Computed values

| compound | symmetry | system | method | remark | result |
|---|---|---|---|---|---|
| Pb$_2$AlZr$_5$ | C2/c | gallium dopant on an aluminum site (Ga$_\text{Al}$), sublattice concentration 1/4 | r²SCAN+SOC | doubtful: it includes the strain energy of another functional's geometry | substitution energy -0.34 eV |
| β-KSiH3 | Pnma | neutral H interstitial, 40-atom cell, from the pure elements | r2SCAN | - | formation energy 0.84 eV |
| AlIrLu | P$\bar{6}$2m | tin dopant on an aluminum site (Sn$_\text{Al}$), x_Sn = 11.1% | r2SCAN | - | lattice constant a 6.989 Å; lattice constant c 3.910 Å; mean distance from the doped site to its 12 nearest neighbours 3.000 Å; change in volume per atom 1.214 % |
| CuAsO$_4$ | I4$_1$md | (110) surface, 9.0 Å slab | r2SCAN | - | electron affinity 7.61 eV |
| GaIn$_3$ScN$_5$ | Imm2 | - | HSE06 | - | calculated band gap 1.33 eV |
| Zr$_3$C$_2$ | R$\bar{3}$m | (11$\bar{2}$0) surface, 9.9 Å slab | r²SCAN+SOC | - | density of states within about 0.2 eV of the Fermi level 0.636 states/eV per atom |
| Mn2CuAs2O8 | P-1 | neutral H interstitial, 26-atom cell | r2SCAN | - | largest shift of a host atom 0.290 Å |
| Sn$_8$AgAu$_6$ | R$\bar{3}$ | (10$\bar{1}$1) surface, 13.1 Å slab | HSE06 | doubtful: it includes the strain energy of another functional's geometry | surface energy 0.44 J/m² |
| NiHf$_2$C | Cmcm | (001) surface, 8.4 Å slab | vdW-DF3-opt2 | - | work function 3.97 eV |
| GaAg$_2$Ca | Pnma | - | PBEsol | - | density of states within about 0.4 eV of the Fermi level 0.361 states/eV per atom |
| Zn$_2$PdLaSi | Imm2 | (100) surface, 8.5 Å slab | HISS | - | calculated band gap 0.00 eV |
| La3NPBi | P21/m | - | r²SCAN+SOC | - | density of states within about 0.4 eV of the Fermi level 0.137 states/eV per atom |
| Ba₄CaInAl₅ | P6̄m2 | neutral In-on-Ca antisite (InCa), simulation box of 44 atoms | r2SCAN | - | density of states within about 0.4 eV of the Fermi level 0.505 states/eV per atom |
| Ru$_3$MoV$_2$ | P4/mmm | - | MACE-MPA-0 (machine-learned potential) | - | formation energy -0.15 eV per atom |
| Mg2Sc3Ni3 | P63/mcm | neutral Mg vacancy, 32-atom cell, from the pure elements | LDA | doubtful: it includes the strain energy of another functional's geometry | formation energy 1.76 eV |
| AlTlAg$_2$S$_4$ | I$\bar{4}$ | - | HSE06 | doubtful | calculated widest gap near the Fermi level 1.574 eV |
| Ba2LaNbO6 | C2/m | Ga substituting for Nb, 1 in 4 | PBEsol | - | substitution energy 7.77 eV |
| GaTi$_4$C$_2$As | P$\bar{6}$m2 | tantalum dopant on a titanium site (Ta$_\text{Ti}$) (site 2 of 2), sublattice concentration 1/16 | PBEsol | - | density of states within about 0.4 eV of the Fermi level 0.469 states/eV per atom |
| Ba2LaRuO6 | P-1 | Zr substituting for Ru, 1 in 4 | HSE06 | not the ground state | calculated widest gap near the Fermi level 0.794 eV; calculated gap between filled and empty levels 0.336 eV; net spin moment of the cell 8 μB; largest spin moment on one atom 1.846 μB |
| Al$_3$In$_3$NP$_5$ | P3m1 | - | r2SCAN | - | formation energy -0.43 eV per atom |
| BeRb$_4$P$_2$ | R$\bar{3}$m | - | PET-MAD-S 1.6 (machine-learned potential) | without LO-TO splitting | highest zone-center phonon frequency 850 cm⁻¹ |
| AlCuNiCo | F$\bar{4}$3m | (110) surface, 7.9 Å slab | PBEsol | - | density of states within about 0.2 eV of the Fermi level 0.998 states/eV per atom; spin polarisation near the Fermi level -41.91 %; largest spin moment on one atom 1.084 μB |
| strontium thioaluminate | Cccm | - | OFR2 | - | formation energy -1.59 eV per atom |
| In$_2$Ba$_3$Ge$_2$ | Immm | (010) surface, 10.1 Å slab | BEEF-vdW | doubtful: it includes the strain energy of another functional's geometry | surface energy 0.63 J/m² |